First-principles data

Crystal	Space group	Method	Result
RhSc$_3$Te$_2$Zr$_3$	P$\bar{6}$2m	r²SCAN	electrons per atom (filled shells, Sc 3d) 1.9; band centre from the Fermi level (filled shells, Sc 3d) -1.75 eV; electrons per atom (filled shells, Zr 4d) 3.3; band centre from the Fermi level (filled shells, Zr 4d) -1.87 eV; electrons per atom (filled shells, Rh 4d) 8.4; band centre from the Fermi level (filled shells, Rh 4d) -3.02 eV
Al$_3$Sc$_2$Si$_2$	C2/m	r²SCAN	mean Bader charge (Sc) 1.43 e; mean Bader charge (Al) 0.41 e; mean Bader charge (Si) -2.04 e
C$_{10}$H$_6$Cl$_6$HgN$_2$	P$\bar{4}$b2	r2SCAN+rVV10	volume 14.8 Å³ per atom
plutonium tetrabromide	C2/c	r2SCAN+rVV10	net magnetic moment 0.80 μB per atom